DFT results

| compound | system | method | result |
|---|---|---|---|
| exchange reaction TaH<sub>3</sub>Cl<sub>2</sub>(g) + AlH<sub>3</sub>(g) → TaH<sub>4</sub>Cl(g) + AlH<sub>2</sub>Cl(g) | - | ωB97X-D3(BJ) | Ta-H distance (new bond, first product) 1.76 Å; MBO of the newly formed Ta–H bond in product 1 0.97; charge on Ta in the first product from Hirshfeld population analysis 0.59 e; length of the newly formed Al–Cl bond in the second product 2.10 Å; second-product Mayer bond order for the newly created Al–Cl bond 1.18; Hirshfeld charge of the aluminum atom in the second product 0.52 e |
| transition state of the gas-phase abstraction TaH3Cp2 + NH2 → TaH2Cp2 + NH3 | doublet path | ωB97X-D3(BJ) | length of the breaking Ta–H bond 1.77 Å; MBO of the breaking Ta–H bond 0.80; d(N–H) of the forming bond 1.91 Å; Mayer bond order between the bond-forming N and H atoms 0.11 |